Simulation summary

When a hydroxyl's O at an O vacancy holding two H (charge +2) in amorphous In-Ga oxide (In:Ga = 2:1) is calculated with r²SCAN (remark: such values missed their lab check; a learned potential made the glass; some sites include a lasting rearrangement of the glass), the average magnitude of C_Q = e²qQ/h for ¹⁷O across 8 sites is 5.49 MHz, the minimum magnitude of the ¹⁷O quadrupolar coupling constant C_Q over 8 sites is 3.33 MHz, the upper end of the range of ¹⁷O C_Q magnitudes across 8 sites is 6.54 MHz and the variability (1 SD) in the magnitude of the ¹⁷O QCC (C_Q) across 8 sites is 0.97 MHz.

When the O atom (of those within 4 Å) whose 1s level changes most at an O vacancy holding two H (charge 0) in In-Zn-O in the amorphous phase (In:Zn at. ratio 1:2) is calculated with HSE06 on r2SCAN geometries (remark: such values missed their lab check; a learned potential made the glass; some sites include a lasting rearrangement of the glass), the average magnitude of C_Q = e²qQ/h for ¹⁷O across 8 sites is 3.79 MHz, the minimum magnitude of the ¹⁷O quadrupolar coupling constant C_Q over 8 sites is 1.64 MHz, the upper end of the range of ¹⁷O C_Q magnitudes across 8 sites is 6.01 MHz, the variability (1 SD) in the magnitude of the ¹⁷O QCC (C_Q) across 8 sites is 1.38 MHz, the average absolute ¹⁷O quadrupole coupling constant C_Q for the 3 sites where O is bonded to 2 In and 1 Zn is 4.49 MHz and the average absolute ¹⁷O quadrupole coupling constant C_Q for the 3 sites where O is bonded to 2 In and 2 Zn is 2.95 MHz.

We ran HSE06 on r2SCAN geometries on the O atom (of those within 4 Å) whose 1s level changes most at an O vacancy holding one H (charge -1; with two electrons trapped on metals) in a-In–Ga–Zn–O with cation ratio In:Ga:Zn = 1:3:2 (remark: such values missed their lab check; a learned potential made the glass; some sites may ionize in a larger cell; some sites aren't minima in HSE06; some sites include a lasting rearrangement of the glass; most sites are probably less stable than at charge +1) and found that its average absolute ¹⁷O quadrupole coupling constant C_Q for the 3 sites where O is bonded to 1 In and 2 Ga is 4.96 MHz and its average of abs(C_Q) for oxygen-17 over the 3 sites where it is bound to 1 In, 1 Ga and 1 Zn is 4.65 MHz.

When a hydroxyl's O at an O vacancy holding two H (charge +2) in amorphous In2O3 is calculated with HSE06 on r2SCAN geometries (remark: such values missed their lab check; a learned potential made the glass), the average magnitude of C_Q = e²qQ/h for ¹⁷O across 7 sites is 5.33 MHz, the minimum magnitude of the ¹⁷O quadrupolar coupling constant C_Q over 7 sites is 4.75 MHz, the upper end of the range of ¹⁷O C_Q magnitudes across 7 sites is 5.87 MHz and the variability (1 SD) in the magnitude of the ¹⁷O QCC (C_Q) across 7 sites is 0.39 MHz.

We ran r²SCAN on the O atom (of those within 4 Å) whose 1s level changes most at an O vacancy holding two H (charge 0) in In-Ga-O in the amorphous phase (In:Ga at. ratio 1:2) (remark: such values missed their lab check; a learned potential made the glass; some sites include a lasting rearrangement of the glass) and found that its average magnitude of C_Q = e²qQ/h for ¹⁷O across 8 sites is 4.27 MHz, its minimum magnitude of the ¹⁷O quadrupolar coupling constant C_Q over 8 sites is 2.37 MHz, its upper end of the range of ¹⁷O C_Q magnitudes across 8 sites is 5.91 MHz and its variability (1 SD) in the magnitude of the ¹⁷O QCC (C_Q) across 8 sites is 1.25 MHz.

We ran LAK on r2SCAN geometries on the O atom (of those within 4 Å) whose 1s level changes most at an O vacancy holding one H (charge +1) in amorphous In-Ga-Zn oxide (In:Ga:Zn = 4:1:1) (remark: such values missed their lab check; a learned potential made the glass; some sites include a lasting rearrangement of the glass) and found that its average absolute ¹⁷O quadrupole coupling constant C_Q for the 3 sites where O is bonded to 3 In and 1 Zn is 1.98 MHz and its mean absolute value of C_Q(O-17) over the 4 sites bonded to 4 In is 1.96 MHz.